We ran r²SCAN shifted to the HSE06 gap on Li2BrCl in P-4m2 and found that its index of refraction at 589 nm for light polarized perpendicular to the c-axis is 1.64 and its n_c(589 nm) is 1.65.
We ran r²SCAN shifted to the HSE06 gap on Ba3AlHO4 in No. 62 and found that its n (E ∥ a, λ = 589 nm) is 1.92, its refractive index n along [010] at λ = 589 nm is 1.93 and its n_c(589 nm) is 1.91.
When AuGeP in No. 160 is calculated with r²SCAN shifted to the HSE06 gap, the index of refraction at 589 nm for light polarized perpendicular to the c-axis is 3.95 and the n_c(589 nm) is 4.04.
We ran r²SCAN shifted to the HSE06 gap on K4MgF6 in No. 167 and found that its index of refraction at 589 nm for light polarized perpendicular to the c-axis is 1.39 and its n_c(589 nm) is 1.40.
We ran r²SCAN+rVV10 shifted to the HSE06 gap on Na2PbTcCl8 in No. 10 and found that its index of refraction at 39° to the a-axis for a wavelength of 589 nm is 2.00, its refractive index n along [010] at λ = 589 nm is 2.11 and its refractive index (589 nm, 39° from c) is 2.14.
We ran r²SCAN shifted to the HSE06 gap on BaGePoO6 in No. 188 and found that its index of refraction at 589 nm for light polarized perpendicular to the c-axis is 2.06 and its n_c(589 nm) is 1.93.
We ran r²SCAN+rVV10 shifted to the HSE06 gap on CdAlSbTe in No. 160 and found that its index of refraction at 589 nm for light polarized perpendicular to the c-axis is 3.45 and its n_c(589 nm) is 3.53.
We ran r²SCAN shifted to the HSE06 gap on HoErAc2O6 in No. 14 and found that its refractive index at 589 nm normal to the ab plane is 2.00, its refractive index n along [010] at λ = 589 nm is 2.02 and its n (E ∥ a, λ = 589 nm) is 2.03.
When Cs4Ag2BiSb in No. 38 is calculated with r²SCAN+rVV10 shifted to the HSE06 gap, the n (E ∥ a, λ = 589 nm) is 4.05, the refractive index n along [010] at λ = 589 nm is 2.90 and the n_c(589 nm) is 4.34.
When Nd4N2Se3 in C2/c is calculated with r²SCAN shifted to the HSE06 gap, the refractive index (589 nm, 42° from c) is 2.78, the index of refraction at 42° to the a-axis for a wavelength of 589 nm is 2.86 and the refractive index n along [010] at λ = 589 nm is 2.87.
When K3Y2CrSe6 in C2/m is calculated with r²SCAN+rVV10 shifted to the HSE06 gap, the refractive index at 589 nm normal to the ab plane is 2.48, the refractive index n along [010] at λ = 589 nm is 2.83 and the n (E ∥ a, λ = 589 nm) is 2.83.
We ran r²SCAN shifted to the HSE06 gap on Ba2MgSi2O7 in C2/c and found that its index of refraction at 47° to the a-axis for a wavelength of 589 nm is 1.69, its refractive index (589 nm, 26° from c) is 1.69 and its refractive index n along [010] at λ = 589 nm is 1.71.
When C6H6CoNO3P in No. 2 is calculated with r²SCAN+rVV10 shifted to the HSE06 gap, the refractive index (589 nm, 36° from c) is 1.58, the index of refraction at 48° to the a-axis for a wavelength of 589 nm is 1.79 and the refractive index for 589 nm light polarised at an angle of 33° to the b-axis is 1.90.
When Bi3O3(PO4) in C2/m is calculated with r²SCAN shifted to the HSE06 gap, the refractive index n along [010] at λ = 589 nm is 2.19, the principal refractive index at 589 nm (axis close to the bc-plane normal) is 2.25 and the refractive index (589 nm, 7° from c) is 2.26.
When Ca5Ge2N6 in No. 15 is calculated with r²SCAN shifted to the HSE06 gap, the refractive index (589 nm, 3° from c) is 2.29, the refractive index n along [010] at λ = 589 nm is 2.31 and the principal refractive index at 589 nm (axis close to the bc-plane normal) is 2.34.
When K2Sn(SH)6 in R-3 is calculated with r²SCAN+rVV10 shifted to the HSE06 gap, the index of refraction at 589 nm for light polarized perpendicular to the c-axis is 2.03 and the n_c(589 nm) is 2.07.
When MnNbMoO6 in P42nm is calculated with r²SCAN+U shifted to the HSE06 gap, the index of refraction at 589 nm for light polarized perpendicular to the c-axis is 3.59 and the n_c(589 nm) is 2.64.
We ran r²SCAN shifted to the HSE06 gap on Sr3ZnPtO6 in No. 167 and found that its index of refraction at 589 nm for light polarized perpendicular to the c-axis is 2.06 and its n_c(589 nm) is 2.16.
We ran r²SCAN+rVV10 shifted to the HSE06 gap on RaDyAgTe3 in No. 63 and found that its n (E ∥ a, λ = 589 nm) is 3.15, its refractive index n along [010] at λ = 589 nm is 3.12 and its n_c(589 nm) is 3.16.
When TlPbTiBr6 in No. 1 is calculated with r²SCAN+U+rVV10 shifted to the HSE06 gap, the index of refraction at 14° to the a-axis for a wavelength of 589 nm is 2.19, the refractive index (589 nm, 45° from c) is 2.28 and the refractive index for 589 nm light polarised at an angle of 20° to the b-axis is 2.33.
We ran r²SCAN+rVV10 shifted to the HSE06 gap on Hg3ZrO2F6 in P-3m1 and found that its index of refraction at 589 nm for light polarized perpendicular to the c-axis is 1.79 and its n_c(589 nm) is 1.63.
We ran r²SCAN shifted to the HSE06 gap on Rh3TlSnS2 in No. 166 and found that its index of refraction at 589 nm for light polarized perpendicular to the c-axis is 2.62 and its n_c(589 nm) is 3.65.
We ran r²SCAN+rVV10 shifted to the HSE06 gap on KCaTaS4 in No. 11 and found that its RI at 589 nm (close to the ab-plane normal) is 2.25, its refractive index n along [010] at λ = 589 nm is 2.30 and its index of refraction at 7° to the a-axis for a wavelength of 589 nm is 2.36.
In the lab, MnO(OH) (feitknechtite (β), P-3m1) shows a refractive index of 2.055 (at 589 nm, in the basal plane) and a refractive index of 1.95 (at 589 nm, along c). When α-manganese oxyhydroxide is calculated with r²SCAN+U shifted to the HSE06 gap, the n (E ∥ a, λ = 589 nm) is 1.95, the refractive index n along [010] at λ = 589 nm is 2.31 and the n_c(589 nm) is 2.12.